Calculated properties

NaTcBr5 (space group C2/c) | r2SCAN+rVV10 | energy above hull 40 meV/atom | cohesive energy 3.05 eV/atom | density 4.33 g/cm³
Cu2Mg3Ni (space group Cmmm) | r²SCAN | states at the Fermi level 0.37 per eV per atom
Ag2Cr2MnS6 (space group C2/m) | r²SCAN | distance to the next valence band of its spin 0.05 eV
IrNb5Pt4 (space group P4/mmm) | r²SCAN | absorption of a small sphere in water (400 to 700 nm) 11 μm²/μm³ | absorption of a small sphere in water (700 to 1350 nm) 4.2 μm²/μm³
Al3CuGe2Hf3 (space group P-62m) | r²SCAN (remark: metallic, and in good metals electrons carry most of the heat) | bulk over shear modulus 1.82 | longitudinal sound speed 5.06 km/s | transverse sound speed 2.85 km/s | mean sound speed 3.17 km/s | Debye temperature 370 K | minimum lattice thermal conductivity 0.92 W/(m K)
Al3CoGe2La3 (space group P-62m) | r²SCAN | field gradient Vzz (La) 4.81 ×10²¹ V/m² | field gradient's asymmetry (La) 0.88 | quadrupole coupling size (La) 23.9 MHz | highest NQR line (La) 4.70 MHz | field gradient Vzz (Co) 5.43 ×10²¹ V/m² | field gradient's asymmetry (Co) 0.00
AlPdZr (space group Cmcm) | r²SCAN | colour CIELAB (L*) 76 | colour CIELAB (a*) 2 | colour CIELAB (b*) 3 | colour CIELAB (C*) 4
Ho4InRh (space group F-43m) | r²SCAN | electrons outside the atoms per formula unit 0.03
LaSb5Y4 (space group Immm) | r2SCAN+rVV10 | elastic constant (C11) 113 GPa | elastic constant (C12) 18.1 GPa | elastic constant (C13) 60.1 GPa | elastic constant (C22) 155 GPa | elastic constant (C23) 18.4 GPa | elastic constant (C33) 113 GPa
As2AuBa2 (space group C2/m) | r2SCAN+rVV10 | mean Bader charge (Ba) 1.31 e | mean Bader charge (Au) -0.63 e | mean Bader charge (As) -0.99 e
HfIn5Pd (space group P4/mmm) | r²SCAN | reflectance (450 nm) 60 % | reflectance (550 nm) 59 % | reflectance (633 nm) 60 % | reflectance (650 nm) 61 %
Al2O7Te2 (space group C2/c) | r²SCAN | electrons per atom (filled shells, Al 3p) 0.7 | band centre from the valence band top (filled shells, Al 3p) -4.24 eV | electrons per atom (filled shells, Te 5s) 1.4 | band centre from the valence band top (filled shells, Te 5s) -8.37 eV | electrons per atom (filled shells, Te 5p) 1.9 | band centre from the valence band top (filled shells, Te 5p) -4.79 eV
Fe2Pt3Ti (space group Pmmm) | r²SCAN | absorption of a small sphere in water (400 to 700 nm) 11 μm²/μm³ | absorption of a small sphere in water (700 to 1350 nm) 4.6 μm²/μm³
AgAl3La2Pt4 (space group P-4m2) | r²SCAN | mean Bader basin volume (La) 21.0 Å³ | mean Bader basin volume (Pt) 28.2 Å³ | mean Bader basin volume (Ag) 19.2 Å³ | mean Bader basin volume (Al) 8.0 Å³
C9H13NO4 (space group Cc) | r2SCAN+rVV10 | electrons per atom (filled shells, N 2p) 3.9 | band centre from the valence band top (filled shells, N 2p) -7.61 eV
Ba2Ge2Se5 (space group Pnma) | r2SCAN+rVV10 | formation energy -1.31 eV/atom
AgBi3Se5 (space group C2/m) | r2SCAN+rVV10 | formation energy -0.39 eV/atom
K3MgO9Pu2 (space group P-3m1) | r²SCAN | net spin moment (with spin-orbit coupling) 0.90 μB per formula unit
In3Zn11 (space group Immm) | r²SCAN | states at the Fermi level 0.33 per eV per atom
Cl2F2MnRb2 (space group I4/mmm) | r2SCAN+U shifted to the HSE06 gap | onset of direct absorption at 1 per μm 6.15 eV | calculated onset above band gap 0.52 eV | onset of direct absorption at 10 per μm 7.15 eV | direct absorption at 589 nm 0.00 per μm | efficiency of an ideal solar cell 0.5 μm thick by direct absorption 0.0 %
LaRhPdSnSb (space group P4/nmm) | r²SCAN | log moment slope with log volume 2.66 | hydrostatic bulk modulus 107 GPa
V6NiGe (space group Pm-3) | r²SCAN | formation energy -0.24 eV/atom
Ge2I7K3 (space group I4/mmm) | r2SCAN+rVV10 | mean Bader charge (K) 0.87 e | mean Bader charge (Ge) 0.73 e | mean Bader charge (I) -0.58 e
Au2Mg3Y3Zn (space group P-62m) | r²SCAN | interband ε2 (0.5 eV) 68 | interband ε2 (0.75 eV) 44 | interband ε2 (1 eV) 29 | interband ε2 (1.25 eV) 29 | interband ε2 (1.5 eV) 25 | interband ε2 (2 eV) 18